CaRu$_{2}$Sb$_{3}$ (Cmcm, no. 63) was studied in r2SCAN, where its volume-normalized absorption cross section of a small nanosphere in water (400–700 nm) equals 13 μm²/μm³ and its volume-normalized absorption cross section of a small nanosphere in water (700–1350 nm) equals 5.4 μm²/μm³.
Within r2SCAN, ScCoIn (Cmcm) is found to have an avg. Bader vol. (Sc) of 12.0 Å^3, an avg. Bader vol. (Co) of 17.3 Å^3 and an avg. Bader vol. (In) of 24.6 Å^3.
Sc2MnGeSi (C2/m) was studied in r2SCAN, where its Ge quadrupolar coupling constant C$_{Q}$ (absolute value) equals 48.0 MHz, its max. NQR freq. (Ge) equals 7.94 MHz, its principal component of the electric field gradient at the silicon site equals 2.57 ×10²¹ V/m² and its silicon electric field gradient (EFG) asymmetry parameter equals 0.69.
Within r2SCAN, Cu$_{6}$In (R$\bar{3}$, no. 148) is found to have a reflectivity at 450 nm of 52 %, a reflectivity at 550 nm of 66 %, a reflectivity at 633 nm of 79 % and a reflectivity at 650 nm of 82 %.